Computed values

rev-vdW-DF2 gives the band of the antisymmetric Si-N stretch of NH2 bonded to two Si (one mode per cell) at the reacting site before the step N-MoCl4* + NH3 → N-MoCl3(NH2)* + HCl (earlier: MoCl5 binds at N-H and loses Cl as HCl; one surface proton had also moved) on β-Si3N4(0001) with 6.0 NH2 and 6.0 NH per nm² (1.5 nm² cell) an average length of the stretching bonds of 1.841 Å.

r2SCAN molecular dynamics gives one impact of a neutral 25 eV Ar atom on substrate-free graphene (incident along the normal, on a line that passes 0.76 Å from C at the top and 0.86 Å from C at the top, slab at 0 K) (remark: one trajectory, not a mean) a max. Ar depth relative to the highest host atom (positive below, negative above) of -0.82 Å, a minimum projectile–C separation during the impact of 1.71 Å and an energy of the most energetic C recoil in the target of 3.38 eV.

HSE06 ΔSCF on r2SCAN+rVV10 geometries predicts that an Al atom (bonded to 3 Cl, and to F of the surface) of intact adsorbed AlCl3 on fluorinated monoclinic HfO2(-111) surface (18.3 F/nm²) (coverage 0.76 per nm²) (remark: its lab check passed, but had no case like this; the surface is metastable, as it has a lower form; its calibration, in a metal, may not carry over; a bond of the surface opens) has an Al 2p3/2 core ionization energy (relative to the vacuum level of the surface with no adsorbate, calibrated using one experimental peak) of 82.21 eV.

HSE gives Ga on Al's site next to N on O's site in θ-Al2O3 (space group C2/m) (charge 0, spin 1/2, on the Al site with 4 O at a mean 1.77 Å and the O site with 3 Al at a mean 1.79 Å, about C1 symmetry, nucleus: N with 2 Al at 1.82 to 1.90 Å and 1 Ga at 1.85 Å, part of the defect and with the most spin) an a_iso(¹⁴N) of 26.8 MHz, a nitrogen-14 anisotropic hyperfine parameter (A∥ − a)/2 of 40.4 MHz, an e²Qq/h (¹⁴N) of 5.13 MHz, a ηQ of 0.32, a local spin population from Voronoi analysis of 0.859 electrons and a s contribution to the site's PAW-sphere spin magnetisation of 0.021 electrons.

harmonic transition-state theory on r2SCAN+rVV10//rev-vdW-DF2 predicts that the reaction Mo(N(CH3)2)4* → Mo(CH3NCH2)(N(CH3)2)3* + H* on Si-terminated tetragonal MoSi2(112) precovered with 6.1 Cl per nm² (1.65 nm² cell) (remark: the same calculation in rev-vdW-DF2 missed its lab check on clean surfaces' barriers; the surface itself rearranges; the layer rearranges into a higher form than its reference, and a lower one may exist; the search may have missed a lower arrangement of the layer; may include a further rebuilding of the surface; any barrier to entering the layer is left out; may be too fast, as any rise to the separated fragments isn't counted) has a base-10 logarithm of the reaction probability per incident gas molecule at 300 °C, if not blocked by the layer of -3.4.

rev-vdW-DF2//r2SCAN+rVV10 gives rhodium (111) surface, bare before adsorption, with 12.1 × 10¹⁴ S atoms/cm² adsorbed (0.75 nm² cell) (remark: a rebuilt layer, which a real surface needn't reach; r2SCAN+rVV10 missed its lab check on level shifts; r2SCAN+rVV10's magnetism here may be an artefact) a work function Φ of 5.03 eV and a work function change upon surface modification of -0.41 eV.

DD-r2SCAN + one-dimensional multiphonon theory with HSE06 coupling gives the point defect Sb_Y in C-type yttria (on the Y site with 6 O neighbours at a mean 2.28 Å, net spin 0 μB at charge 0 and 1 μB at charge -1, in a metastable form at charge -1) (remark: one charge is never the lowest (negative U); the carrier changes its orbital on the way; from an extrapolated curve; other routes probably dominate; such values missed their lab check badly, and real capture can be far faster) an electron capture cross-section σn at 300 K via direct multiphonon emission, defect charge q = 0 before capture of 3.7e-18 cm².

RPBE//r2SCAN+rVV10 gives the etch reaction SnF4(s) + Hdmae(g) → SnF3(dmae)(g) + HF(g) (dmae = 2-dimethylaminoethoxide) of bulk SnF4 (space group I4/mmm) (remark: only r2SCAN+rVV10 has a lab check's verdict) an overall reaction energy per atom removed of -0.07 eV.

HSE06-D3(BJ) gives the band of the O-H stretch of hydrogen-bonded OH bonded to Si (one mode per cell) at the reacting site after the step O-HfBr3* + H2S → O-HfBr2(SH)* + HBr (earlier: HfBr4 binds at O-H and loses Br as HBr) on α-cristobalite SiO2(101) with 4.9 single silanols per nm² (1.6 nm² cell) (remark: not checked against measurements; the product may have lower forms) an infrared intensity per cell for polarization perpendicular to the surface of 220 km/mol.

LC-ωPBE-D3(BJ)/SMD//B3LYP-D4 gives the splitting of the Si–N linkage of Si(NH2)F2-N(SiH3)2 (a molecular model of silicon nitride) by a pair of HF molecules in aqueous media (3 further explicit waters, etchant at 1 mol/L, its parts already together, associative path) (remark: this method missed its lab check) a fourth transition-state free energy with respect to infinitely separated reactants (silicon–nitrogen bond cleavage, 25 °C) of -63.1 kJ/mol and a ΔGPC relative to isolated reactants (T = 25 °C) of -107.4 kJ/mol.

ωB97M-V/SMD//B3LYP-D4 predicts that the aqueous cleavage of the Sc-N bond of ScF2(H2O)-NHSc(OH)2(H2O) (a cluster model of ScN) by HF2⁻ (3 further explicit waters, etchant at 1 mol/L, a path on which the metal first binds the new group) (remark: this method missed its lab check; includes the metal's uptake of water; the metal may hold too few waters; forms with a further bridge, which can be much lower, were left out) has a relative Gibbs energy of the pre-reactive complex (25 °C, separated reactants as zero) of -87.3 kJ/mol, a free energy of the Sc–F bond-forming transition state TS1 relative to the isolated reactants at 25 °C of -64.5 kJ/mol, a Gibbs free energy of the first intermediate (bond intact, new non-water ligand on the metal) relative to the separated reactants at 25 °C of -125.1 kJ/mol, a ΔG‡(TS2) with respect to the separated reactants for Sc–F bond formation at 25 °C of -97.4 kJ/mol, a G_rel of intermediate 2 after coordination of a new non-water ligand to the metal and before bond cleavage (25 °C, reference: separated reactants) of -146.0 kJ/mol and a G(TS3, Sc-N breaking + H transfer) − G(separated reactants) at 25 °C of -98.6 kJ/mol.

r2SCAN+rVV10 on r2SCAN geometries gives borosilicate glass with 4 B per 15 Si and one extra Rh atom (charge +1, Fermi level at mid-gap, mean over cells' lowest sites) (remark: not checked against measurements; the glass is a bond-switching model) an E_sol vs. bulk Rh of 3.82 eV and a solution energy with a gas-phase Rh atom as reference of -1.96 eV.

DD-r2SCAN gives Mo on Ga's site in beta-Ga2O3 (space group C2/m) (on the Ga site with 6 O neighbours at a mean 2.00 Å, net spin 2 μB at charge +1 and 3 μB at charge 0) a ΔQ (+1/0) of 1.47 amu^½ Å and a maximum atomic displacement between charge states +1 and 0 of 0.11 Å.

HSE06 (relaxed in HSE06) + transition-state theory with r2SCAN prefactors predicts that amorphous indium gallium zinc oxide (In:Ga:Zn = 1:3:2 in atomic ratio) with interstitial oxygen (mean over sites) (remark: a learned potential made the glass; not checked against measurements; it may sooner change its charge at most sites; a lower hop is often missed) has a log₁₀(k/s⁻¹) for lowest-barrier transfer of the O–O bond to a new O pair, q = 0, 100 °C of -6.3, a log₁₀(k/s⁻¹) for lowest-barrier transfer of the O–O bond to a new O pair, q = 0, 250 °C of -0.8 and a log₁₀(k/s⁻¹) for lowest-barrier transfer of the O–O bond to a new O pair, q = 0, 400 °C of 2.3.

LAK on r2SCAN geometries predicts that an O atom (bonded to 2 In and 1 Zn at 1.98 to 2.09 Å) in amorphous In-Ga-Zn-O (In:Ga:Zn = 2:1:2) (defect-free, quenched sample 7) (remark: such values missed their lab check; a learned potential made the glass) has a nuclear quadrupole coupling constant C_Q of ¹⁷O of 4.01 MHz.

HSE06-D3(BJ)//r2SCAN+rVV10 predicts that the reaction Hf(OH)4* → Hf vacancy + Hf(OH)4(g) at a top Hf atom (originally bonded to 6 F; already out on the surface, 6.3 Å from its lattice site) on fluorinated m-HfO2(-111) with 18.3 F/nm² (in a rebuilt form of the surface, 1.31 nm² cell) (remark: not checked against measurements; a state is an ion pair, not a neutral adsorbed molecule; a state may be metastable; includes a rearrangement of the surface; the surface has many rebuilt forms, and lower ones may exist; the surface is metastable, as it has a lower form) has an E_des(etch product) of 4.08 eV.

r²SCAN gives the point defect Cu_Zr in zirconium disilicide (ZrSi2) (space group Cmcm, no. 63) (rich limits set by the pure elements or spontaneous vacancies, ignoring other compounds) (remark: not checked against measurements) a heat of solution of bulk copper at the Zr-rich limit of 3.31 eV and a heat of solution of bulk copper at the Si-rich limit of 1.72 eV.

harmonic transition-state theory on optB88-vdW//rev-vdW-DF2 predicts that the reaction ScCp3* → ScCp2* + (Cp)* on Al/Sc-terminated Al3Sc(111) precovered with 2.5 (Cp) per nm² (2.03 nm² cell) (remark: the same calculation in rev-vdW-DF2 missed its lab check on clean surfaces' barriers; the surface itself rearranges; an adsorbed state may be short-lived; only an estimate, as no saddle converged; may be too fast, as any rise to the separated fragments isn't counted) has a log₁₀ of the forward rate constant kf (s⁻¹) at 200 °C of 5.9, a log₁₀ of the forward rate constant kf (s⁻¹) at 300 °C of 7.2 and a log₁₀ of the forward rate constant kf (s⁻¹) at 400 °C of 8.1.

r2SCAN molecular dynamics predicts that the recoil ejection of O from the surface of Ru(0001), with a quarter layer of O in hcp hollows (2×2) (kick 25° from the outward normal at a random open azimuth to the O atom, which has 3 O-Ru bonds to the surface and is outermost, 1.01 nm² cell at 0 K, one trajectory after a recoil of 7.612 eV) has a restoring force on O at 6.8 fs of 4.36 eV/Å, a restoring force on O at 13.69 fs of 3.88 eV/Å, a restoring force on O at 25.16 fs of 1.80 eV/Å, a restoring force on O at 38.81 fs of 0.84 eV/Å and a restoring force on O at 59.79 fs of 0.30 eV/Å.

BEEF-vdW on rescaled rev-vdW-DF2 geometries predicts that Rh substituting for one Ir atom in the first layer of the Ir(100) surface (remark: the same calculation in rev-vdW-DF2 missed its lab check on pure metals; the real surface reconstructs, unlike this one) has a substitutional energy of Rh at the Ir site (μ_Rh and μ_Ir from the pure solids) of -0.31 eV and an impurity segregation energy, E(this site) − E(same site type 3.8 Å deep) of -0.24 eV.

r2SCAN+rVV10 gives (0001)-oriented wurtzite Ga0.67Sc0.33N between short-circuited silicon-terminated NiSi2(111) electrodes (8 cation planes thick, ordered alloy with zigzag chains of the rarer cation, fluorite-type NiSi2 strained to fit the film, abrupt single-domain model) (remark: not checked against measurements) a normal component of the electric field within the film (negative if directed against the polarisation) of -0.2 MV/cm.

r²SCAN predicts that an O atom (bonded to 4 In; 2.50 Å from the defect) at an O vacancy (charge +2; the missing O was bonded to 4 In; nearest metals In at 2.0 Å, In at 2.5 Å, In at 2.9 Å, In at 3.0 Å and Zn at 3.2 Å) in amorphous In-Zn-O with In:Zn = 5:1 (remark: such values missed their lab check; a learned potential made the glass; includes a lasting rearrangement of the glass) has a nuclear quadrupole coupling constant C_Q of ¹⁷O of 1.65 MHz and an asymmetry parameter η of the electric field gradient tensor of 0.30.

DD-PBE0 on HSE06 geometries predicts that the As_Ge–V_O center in rutile germania (charge 0, spin 1/2, about Cs symmetry, nucleus: As with 5 O at 1.90 to 2.00 Å, part of the defect, 2.79 Å from the atom with the most spin) (remark: this charge is never the stable one) has a CQ(⁷⁵As) of -113 MHz and a local spin population from Voronoi analysis of 0.078 electrons.

ωB97M-V/SMD//B3LYP-D4 gives the reaction of HF with the scandium silicate model compound Sc(OH)2(H2O)-OSi(OH)3 to break the Sc–O bond under aqueous conditions (3 further explicit waters, etchant at 1 mol/L, a path on which the metal first binds the new group) (remark: this method missed its lab check; includes the metal's uptake of water; the metal may hold too few waters; forms with a further bridge, which can be much lower, were left out) a relative Gibbs energy of the pre-reactive complex (25 °C, separated reactants as zero) of -69.8 kJ/mol, a free energy of the Sc–F bond-forming transition state TS1 relative to the isolated reactants at 25 °C of -38.9 kJ/mol, a ΔG(separated reactants → intermediate) at 25 °C, with the bond still intact and a new ligand other than water on the metal of -95.6 kJ/mol, a Gibbs free energy of TS2 (Sc–O bond cleavage) relative to the separated reactants at 25 °C of -41.2 kJ/mol and a ΔGPC relative to isolated reactants (T = 25 °C) of -79.5 kJ/mol.

r2SCAN on HSE06 geometries gives B on Si's site next to Te on Si's site in diamond cubic Si (space group Fd-3m) (charge 0, spin 1/2, about Cs symmetry, nucleus: Si with 3 Si at 2.34 Å and 1 Te at 2.64 Å, 4.21 Å from the atom with the most spin) (remark: the cell is far too small for this state; sensitive to the k-mesh; the isotropic part lacks core polarization) an isotropic ²⁹Si hyperfine parameter A_iso of -10.9 MHz and a ²⁹Si anisotropic hyperfine parameter b (with A∥ = a + 2b) of -7.44 MHz.

rev-vdW-DF2 gives an adsorbed layer of atomic hydrogen on the Sc-terminated ScSi(010) surface (axes c < a < b, 10.3 H atoms/nm²) (remark: this method missed its lab check on pure metals) a mean E_ads(H) per atom, ref. ½ H2(g), exothermic < 0 of -0.14 eV.

r²SCAN predicts that an O atom (bonded to 3 In and 1 Zn; 3.14 Å from the defect) at an O vacancy with one H 2.7 Å away (charge -1; as H on metal; the missing O was bonded to 3 In and 1 Zn; the metals nearest to the vacant site are In at 1.5 Å, In at 2.1 Å, Zn at 2.2 Å, In at 2.4 Å and In at 3.7 Å) in amorphous In-Zn-O with In:Zn = 2:1 (remark: such values missed their lab check; a learned potential made the glass; it may ionize in a larger cell; metals trap two of the electrons, and in HSE06 such forms are almost never as stable as charge +1; the sign means little, as η is near 1) has a nuclear quadrupole coupling constant C_Q of ¹⁷O of -2.29 MHz and an asymmetry parameter η of the electric field gradient tensor of 0.97.

r2SCAN+rVV10 gives a C atom (bonded to H, 2 C and Mo, and to Mo of the surface; one of 2 alike) of intact adsorbed Mo(C6H6)2 on bare Mo(110) (coverage 0.89 per nm²) (remark: partly dissociated, with a bond stretched by over 18%) a r(C-H) of 1.09 Å, a smallest bond length d(C–C) of 1.45 Å, a maximum bond distance r_max(C–C) of 1.50 Å, a r(C-Mo) of 2.34 Å, a r(C_ads–Mo_surf) of 2.52 Å and a height above the topmost non-hydrogen atom of the adsorbate-free surface of 2.6 Å.

HSE gives Hf0.75Zr0.25O2 (polar orthorhombic Pca2₁) doped with Ga on 12.5% of the cation sublattice and charge-balanced by vacancies on 3.12% of O sites (stress-free, one quasi-random Hf21Zr7Ga4O62 cell) (remark: not checked against measurements; the polar phase is strongly distorted) a calculated band gap (counting any defect levels) of 5.56 eV.

r²SCAN gives an O atom (bonded to 3 Ga; 2.84 Å from the defect) at interstitial H (charge +1; as a hydroxyl; nearest metals Ga at 2.4 Å, Ga at 2.5 Å, Ga at 2.9 Å, Ga at 3.1 Å and Zn at 3.3 Å) in amorphous Ga-Zn-O with Ga:Zn = 5:1 (remark: not checked against measurements; a learned potential made the glass; without the cell's charged background, about 0.2 eV higher per unit of positive charge; with the core hole its sign may differ) an initial-state oxygen 1s core-electron binding energy minus its mean value in the film without defects of 0.73 eV and a change in the atom's initial-state O 1s binding energy on introducing the defect of 0.04 eV.

PBEsol ΔSCF on r2SCAN+rVV10 geometries gives a surface O atom (bonded to 2 La, and to C of the adsorbate; 0.9 Å above the adsorbate-free surface's top heavy atom) beside intact adsorbed HCOOH on bare hexagonal La2O3(0001) (coverage 0.83 per nm²) (remark: its lab check passed, but had no case like this; at best metastable, as a reacted form is lower; a bond of the surface opens; a little less sure, as it converged slowly) an O 1s core ionization energy (relative to the vacuum level of the surface with no adsorbate, calibrated using one experimental peak) of 535.29 eV.

HSE gives a Ge dangling bond (backed by two Si and one Ge) with added H near the interface of SiO2 on relaxed Si0.5Ge0.5(001) (0.6 Å into the Si0.5Ge0.5 from interface 2) (remark: one site in one model; a lower structure may be missing; this method missed its lab check) a H passivation (binding) energy vs. interstitial H at 8.6 Å depth in Si0.5Ge0.5, EF − E_VBM = 0 in Si0.5Ge0.5, positive if bound of 2.02 eV, a hydrogen binding energy (> 0 if bound) relative to the interstitial 8.6 Å within Si0.5Ge0.5, EF at mid-gap of Si0.5Ge0.5 of 2.29 eV and a binding energy (positive if bound) relative to interstitial H 8.6 Å into the Si0.5Ge0.5, Fermi level at the CBM of Si0.5Ge0.5 of 1.38 eV.